crystal; symmetry; system; experiment; functional; remark; result
B2 RuSi (1 1 0) surface; -; 10.2 Å thin film; -; r2SCAN; -; vacuum work function 4.99 eV
tetragonal zirconium oxide (ZrO2); P4_2/nmc, #137; substitutional F on the O site, sublattice concentration 1/16; -; LDA; doubtful: it includes the strain energy of another functional's geometry; ΔE_sub 1.64 eV
tetragonal Co-Ag compound Co3Ag (1 0 0) surface; I4/mmm, #139; 3.7 Å thin film; -; PBE; -; vacuum work function 4.46 eV
monoclinic indium gallium aluminum antimonide (InGa2AlSb4); Pm, #6; substitutional Hg on the In site, sublattice concentration 1/4; -; PW91; -; theoretical E_LUMO − E_HOMO 0.000 eV
GeAsSe; -; neutral missing As atom in a sheet, relative to the pure elements, supercell of 24 atoms; -; PBE; doubtful: it includes the strain energy of another functional's geometry; ΔEf 1.43 eV
NbSSe; R3m; -; -; vdW-DF-cx; -; "density of electronic states g(E) within roughly 0.2 eV on either side of the Fermi level 0.891 states/eV per atom; avg. Fermi velocity vF 2.310 10⁵ m/s"
triclinic Al7P3SbAs3; P1, #1; -; -; PET-OMat-S (machine-learned potential); -; ΔEf -0.48 eV per atom
MoC; F-43m; (110) surface, 8.2 Å film; MoC (phase not stated): work function 3.8 eV; PBE; -; vacuum work function 4.93 eV